O-doped ML MoS$_2$, 2.9 nm⁻² of O on S sites, recoil ejection of MoO2 from the surface, kick along the outward normal to the group MoO2 as a whole with ligands that it shared with its neighbours, which has 4 Mo-S and 4 O-Mo bonds to the surface and whose Mo lies 1.66 Å below the highest atom, 1.40 nm² cell at 0 K, one trajectory after a recoil of 19.18 eV | r2SCAN molecular dynamics | magnetic moment summed over the atomic spheres of the MoO$_2$ at 9.85 fs 0.00 μ_B | magnetic moment summed over the atomic spheres of the MoO$_2$ at 23.33 fs 0.00 μ_B | magnetic moment summed over the atomic spheres of the MoO$_2$ at 38.95 fs 0.38 μ_B | magnetic moment summed over the atomic spheres of the MoO$_2$ at 54.53 fs 1.83 μ_B | magnetic moment summed over the atomic spheres of the MoO$_2$ at 75.9 fs 1.58 μ_B | magnetic moment summed over the atomic spheres of the MoO$_2$ at 96.1 fs 1.12 μ_B